Computed values

r2SCAN meta-GGA predicts that Mn2BiP (P63/mmc) has a largest local moment of 3.73 μ_B, a volume magnetization μ0M of 0.00 T, an absolute value of the spin polarization at EF of 0.0 % and an energy change from FM to the most stable non-FM ordering of -94 meV per magnetic atom.
r2SCAN meta-GGA predicts that spinel zinc manganite has a formation energy from the elements of -1.99 eV atom⁻¹. Experimentally, it has a formation enthalpy of -1337 kJ/mol (hetaerolite, 298.15 K).